DFT results

hybrid DFT (HSE06) run on FeCo2Pt in P4/mmm finished: formation energy = -0.42 eV/atom
hybrid DFT (HSE06) run on SrCuAs in P63/mmc finished: formation energy = -0.95 eV/atom
MS1 run on TaRu3B in Pm-3m finished: formation energy = -0.30 eV/atom
hybrid DFT (HSE06) run on Cu2Si in Cmcm finished: formation energy = 0.02 eV/atom
DFT-LDA run on Mg3ZnSe4 in Amm2 finished: formation energy = -0.99 eV/atom
r2SCAN+D3(BJ) run on ZnAl2GeO6 in P-3m1 finished: formation energy = -2.36 eV/atom
DFT (PBEsol) run on RuNiGaMg in Pmmm finished: formation energy = -0.25 eV/atom
DFT (r2SCAN) run on Cs2Al2P2S in C2/m finished: formation energy = -0.97 eV/atom
DFT (PBEsol) run on CsCl-type iron monosilicide finished: formation energy = -0.64 eV/atom [experiment: FeSi (FeSi type, P213): formation enthalpy -19.2 kcal/mol, or -0.416 eV/atom]
WC run on ScInN2 in P-4m2 finished: formation energy = -0.84 eV/atom
hybrid DFT (HSE06) run on cubic cesium germanium bromide finished: formation energy = -1.21 eV/atom
DFT-LDA run on Ba2Cu2ZnO2Se2 in I4/mmm (remark: doubtful: it includes the strain energy of another functional's geometry) finished: formation energy = -1.57 eV/atom